formula; symmetry; case; theory; remark; result
otherwise H-covered Si(110); -; band of the Si-H stretch of SiH bonded to three Si (2 modes per cell) at the reacting site after the step Ga(CH3)3(g) → Ga(CH3)2* + CH3* (at two bonded surface atoms (bare Si and bare Si)), 1.3 nm² cell; r2SCAN+rVV10; the product may have lower forms; "harmonic wavenumber (intensity-weighted mean) 2123 cm-1; anharmonic wavenumber (Morse estimate) 2043 cm-1; harmonic wavenumber with D in place of H 1526 cm-1"
Au on Ru's site in amorphous Ru80P20; -; mean over sites; r2SCAN meta-GGA; "not checked against measurements; a learned potential made the glass; sites were chosen for an easy hop of the host's atom"; "binding energy to a neighbouring Ru vacancy (positive if they attract) 0.43 eV; barrier to hop into a neighbouring Ru vacancy 0.64 eV"
wurtzite GaN; P63mc; Li on Ga's site next to Mn on Ga's site, charge -2, spin 2, about Cs symmetry, nucleus: Ga with 4 N at 1.89 to 1.96 Å, 3.15 Å from the atom with the most spin, mean of 2 alike; r2SCAN on HSE06 geometries; "the isotropic part lacks core polarization; in a test radical the isotropic part was over 25% off the all-electron value"; "isotropic ⁶⁹Ga hyperfine coupling a 39.5 MHz; axial ⁶⁹Ga hyperfine coupling b (A∥ = a + 2b) 1.88 MHz"
cubic diamond (C); -; Zr at a substitutional site, net spin 1 μB at charge +1 and 0 μB at charge 0; DD-r2SCAN; -; "transition level above valence band (+1/0) 0.62 eV; transition level below conduction band (+1/0) 4.97 eV"
amorphous oxide with a metal composition of In:Ga:Zn = 5:1:6; -; "Zn atom (bonded to 4 O; 2.72 Å from the defect) at interstitial H (charge -1; as H on metal; nearest metals Zn at 1.6 Å, In at 2.6 Å, Zn at 2.7 Å, Ga at 3.1 Å and Zn at 3.1 Å)"; r2SCAN meta-GGA; "such values missed their lab check; a learned potential made the glass; usually not the lowest form at this charge; includes a lasting rearrangement of the glass"; "quadrupole coupling C_Q of ⁶⁷Zn 22.7 MHz; field-gradient asymmetry η 0.41"
Ir(c-CCH₂CH₂CHCHCH₂CH₂CH)* → Ir* + c-CCH₂CH₂CHCHCH₂CH₂CH* on Ir(100); -; -; r2SCAN+rVV10//rev-vdW-DF2; "the same calculation in rev-vdW-DF2 missed its lab check; a much lower path may exist; an earlier saddle may be higher; further bonds break past the saddle"; activation barrier from the adsorbed reactant 1.11 eV
reaction 3/4 Pt(s) + N2O(g) → 1/4 Pt3O4(s) + N2(g); -; -; rev-vdW-DF2; not checked against measurements; "electronic reaction energy -1.22 eV; reaction free energy with each gas at 1 bar (200 °C) -1.18 eV; reaction free energy with each gas at 1 bar (300 °C) -1.16 eV; reaction free energy with each gas at 1 bar (400 °C) -1.15 eV"
the reaction Co(iPr-dad)2* → Co(iPr-dad)* + iPr-dad* on Si-terminated CoSi2(111) precovered with 16.1 Si per nm²; -; 1.49 nm² cell, iPr-dad: 1,4-diisopropyl-1,4-diazabutadiene; rev-vdW-DF2; "this method missed its lab check on clean surfaces' barriers; the surface itself rearranges; only an estimate, as no saddle converged"; "activation barrier from the adsorbed reactant 1.59 eV; energy of the transition state relative to the gas-phase reactant -0.01 eV"
amorphous In-Ga-Zn oxide (In:Ga:Zn = 4:1:1); -; Ga atom (bonded to 5 O at 1.91 to 2.09 Å), defect-free, quenched sample 5; r2SCAN with semicore states; "such values missed their lab check; a learned potential made the glass"; quadrupole coupling C_Q of ⁷¹Ga -14.4 MHz
amorphous InGaO_x (In/Ga = 3/1); -; In atom (bonded to 6 O at 2.09 to 2.25 Å) (the lower in coupling of 2 such), defect-free, quenched sample 6; LAK on r2SCAN geometries; "such values missed their lab check, which had only other elements; a learned potential made the glass"; quadrupole coupling C_Q of ¹¹⁵In -109 MHz
wurtzite BeO with 25% Mg on the cation sublattice; -; stress-free, one quasi-random Be36Mg12O48 cell, lowest unconstrained path found for polarization reversal in 48 formula units; r2SCAN meta-GGA; not checked against measurements; switching barrier 40.1 meV per formula unit
HF₂⁻-induced cleavage of the Si-C bond of SiF₃-CH₂F in water (cluster model of an as-deposited or plasma-treated low-k film); -; 3 further explicit waters, etchant at 1 mol/L, associative path; ωB97M-V/SMD//B3LYP-D4; "this method missed its lab check; no saddle was found, so a constrained structure stands in for it"; electronic energy of the first transition state relative to the separated reactants (Si-F forms and H transfer) -23.4 kJ/mol
α-Al2O3; R-3c; Rh on Al's site, charge -1, spin 1/2, about C1 symmetry, nucleus: O with 3 Al at 1.77 to 1.89 Å and 1 Rh at 2.16 Å, 2.16 Å from the atom with the most spin; PBEsol on HSE06 geometries; -; "isotropic ¹⁷O hyperfine coupling a -75.1 MHz; axial ¹⁷O hyperfine coupling b (A∥ = a + 2b) -15.2 MHz; quadrupole coupling eQVzz/h of ¹⁷O 2.01 MHz; net spin on the atom (in its Voronoi cell) 0.095 electrons"
wurtzite AlN; P63mc; B on Al's site next to Si on Al's site, charge +1, C1 symmetry, local vibrational mode: the 4th highest of 4, mostly of atoms other than the defect's B and Si, in a phonon gap; r2SCAN meta-GGA; -; "share of the mode's kinetic energy (on an N 1.56 Å from the defect's B, the higher in share of 2 such) 0.35; share of the mode's kinetic energy (on an N 1.56 Å from the defect's B, the lower in share of 2 such) 0.24; share of the mode's kinetic energy (on an N 1.55 Å from the defect's B) 0.04; share of the mode's kinetic energy (on an N 1.79 Å from the defect's Si) 0.02"
amorphous oxide with a metal composition of In:Ga:Zn = 2:3:1; -; "O atom (bonded to 2 In and 1 Zn; 2.91 Å from the defect) at an O vacancy with one H 2.6 Å away (charge -1; as H on metal; the missing O was bonded to 3 In; the metals nearest to the vacant site are In at 1.5 Å, In at 2.0 Å, In at 2.3 Å, Ga at 3.1 Å and Zn at 3.2 Å)"; r2SCAN meta-GGA; "not checked against measurements; a learned potential made the glass; metals trap two of the electrons, and in HSE06 such forms are almost never as stable as charge +1; without the cell's charged background, about 0.2 eV higher per unit of positive charge; with the core hole its sign may differ"; "initial-state O 1s binding-energy shift (relative to its element's mean in the defect-free film) -0.64 eV; initial-state O 1s binding-energy shift (relative to the same atom without the defect) -0.22 eV"
β-Ga2O3 (C2/m) with Ce on 1.67% of the Ga sites (6.3×10²⁰ cm⁻³); -; periodic array of neutral dopants, site beside 6 O, at the undoped r2SCAN lattice, no spin-orbit coupling; TASK on r2SCAN geometries; "the same calculation in HSE06 missed its lab check; dopant states pin the Fermi level, so the carrier count is an estimate"; "Fermi level above the valence band edge 4.448 eV; rise of the absorption edge 0.388 eV"